Calculated properties

clean NiSi(010) (Pnma setting, b the shortest axis), surface Ni atom (bonded to 4 Si, and to C and Zn of the adsorbate; 0.2 Å above the adsorbate-free surface's top heavy atom) beside reacted ZnMe2 (split into CH3Zn (on Ni and Si) and CH3 (on Si)), at a coverage of 0.89/nm²; r2SCAN+rVV10 (remark: the thin slab distorts; the surface is metastable, as it has a lower form; other products may be lower); shortest bond length Ni-Si 2.25 Å; longest bond length Ni-Si 2.38 Å; bond length Ni-C (to the adsorbate) 2.27 Å; bond length Ni-Zn (to the adsorbate) 2.45 Å
a-InGaZnO₄, O atom (bonded to 2 In, 1 Ga and 1 Zn; 2.80 Å from the defect) at interstitial H (charge +1; as a hydroxyl; nearest metals Zn at 2.5 Å, Ga at 2.5 Å, In at 2.6 Å, Zn at 2.6 Å and In at 2.9 Å); r²SCAN (remark: such values missed their lab check; a learned potential made the glass; includes a lasting rearrangement of the glass); quadrupole coupling C_Q of ¹⁷O 1.89 MHz; field-gradient asymmetry η 0.70
a shorted capacitor of tetragonal (P4mm) PbTiO3 (001) between SrO-ended SrRuO3(001) electrodes, 17 cation planes thick, ending in TiO2, at -1% biaxial strain, cubic perovskite SrRuO3 strained to fit the film, abrupt single-domain model, planes counted from the interface that the polarization points away from; r2SCAN+rVV10 (remark: not checked against measurements); mean cation Bader charge in cation plane 1 2.31 e; mean cation Bader charge in cation plane 2 1.44 e; mean cation Bader charge in cation plane 3 2.31 e; mean cation Bader charge in cation plane 4 1.44 e; mean cation Bader charge in cation plane 5 2.31 e; mean cation Bader charge in cation plane 6 1.44 e
Ta (space group Im-3m), [100] tensile test under a steady hydrostatic tensile preload of 2 GPa, otherwise free to deform, stress and strain zeroed after preloading; r²SCAN; transverse strain (perpendicular to the load and to [010], at 1% tensile strain) -0.4 %; transverse strain (perpendicular to the load and to [010], at 2.5% tensile strain) -0.9 %; transverse strain (perpendicular to the load and to [010], at 5% tensile strain) -1.8 %; transverse strain (perpendicular to the load and to [010], at 7.5% tensile strain) -2.6 %; transverse strain (perpendicular to the load and to [010], at 10% tensile strain) -3.4 %; transverse strain (perpendicular to the load and to [010], at 12.5% tensile strain) -4.2 %
rearranged form of bare C54-TiSi2(001), after adsorbing 3.8 Cl per nm², surface unit cell of 1.57 nm²; r2SCAN+rVV10 (remark: a rebuilt layer, which a real surface needn't reach); work function 5.50 eV; change in work function from the unmodified surface 1.00 eV
t-HfO₂:Y (P42/nmc) with 12.5% Y on the cation sublattice and 3.12% charge-compensating V_O on the O sublattice, Hf₂₈Y₄O₆₂ SQS supercell, one configuration, matched to the polar phase's (001) plane at 0% biaxial strain, own lowest-energy orientation; HSE06 on r2SCAN+rVV10 geometries (remark: not checked against measurements; the tetragonal cell is distorted, and is tetragonal only on average); calculated band gap (counting any defect levels) 6.0 eV
the gas-phase dissociative ionization e⁻ + C2F3Cl → CFCl + CF2⁺ + 2 e⁻, parent molecule: chlorotrifluoroethylene; B2GP-PLYP-D3(BJ)//ωB97X-D3(BJ) (remark: this method's mean absolute error is over its lab check's limit); thermochemical threshold energy at 0 K 14.86 eV
Zr₂Al₂O₇ (amorphous), reaction Al-O + NH3 → Al-NH2 + H-O of one molecule with one Al-O bond, one representative site: d(Al–O) = 1.78 Å, attacked Al neighbors 5 O, leaving O neighbors 2 Al + 1 Zr, ∠Al–O–X = 95°, 136° from this bond; r2SCAN on r2SCAN+rVV10 geometries (remark: the same calculation in r2SCAN+rVV10 missed its lab check on reaction energies; a learned potential made the glass; other bonds change too; the search is unsure in glasses with a metal; the attacked bond doesn't fully break; includes a lasting rearrangement of the glass); reaction energy (from the free gas and the empty glass, negative if favourable) 1.75 eV
a single Cl adatom on Ir(111); PBEsol (remark: the same calculation in r2SCAN+rVV10 missed its lab check on barriers); hopping diffusion barrier in the easiest direction 0.157 eV
(001)-oriented polar orthorhombic ZrO₂ (space group Pca2_1) between short-circuited (111)-oriented platinum electrodes, t_FE = 8 cation layers, Pt (fcc) strained to the FE, abrupt interfaces, single domain, P referenced to Fm-3m fluorite; PBEsol on r2SCAN+rVV10 geometries (remark: the same calculation in r2SCAN+rVV10 missed its lab check; the electrode is strained by up to 5.3%; an electrode reconstructed; includes any change in the interface's bonding); change in the electron barrier on polarization switching (pointing away from the electrode minus toward it) -0.09 eV
δ-Ni₅Ga₃, DFT-r2SCAN optimised structure, c_0 < a_0 < b_0; HSE06; product ρλ of resistivity and mean free path (constant mean free path, along a) 10.5 ×10⁻¹⁶ Ω m²; product ρλ of resistivity and mean free path (constant mean free path, along b) 16.2 ×10⁻¹⁶ Ω m²; product ρλ of resistivity and mean free path (constant mean free path, along c) 13.6 ×10⁻¹⁶ Ω m²; product ρλ of resistivity and mean free path (constant mean free path, from the conductivity's mean over directions) 13.0 ×10⁻¹⁶ Ω m²
CoSi₂ (space group Fm-3m), interstitial vanadium atom; RPBE + defect scattering theory (remark: not checked against measurements); residual resistivity in the dilute limit 10.5 μΩ cm per at.%